HfTi2Ru3Al6 (Imm2) was studied in PBE0 (remark: doubtful: it includes the strain energy of another functional's geometry), where its alloy formation enthalpy from the F4̄3m parent compounds TiRuAl₂ and HfRuAl₂ equals 0.941 meV atom⁻¹.